Calculated properties

## β-SrSi2 [I41/amd], +0.75% biaxial strain in the (001) plane
revTPSS results
DOS within ~0.2 eV of E<sub>F</sub>: 0.276 states/eV per atom

## MoP [P63/mmc]
PBE results
DOS within ~0.2 eV of E<sub>F</sub>: 0.841 states/eV per atom
mean carrier speed at the Fermi energy: 4.759 10⁵ m/s

## rhombohedral ReIrCu<sub>2</sub>N<sub>6</sub> [R-3], external pressure of 4 GPa
LDA results
DOS within ~0.2 eV of E<sub>F</sub>: 0.586 states/eV per atom

## rocksalt tantalum carbide
WC results
DOS within ~0.2 eV of E<sub>F</sub>: 0.314 states/eV per atom
mean carrier speed at the Fermi energy: 9.590 10⁵ m/s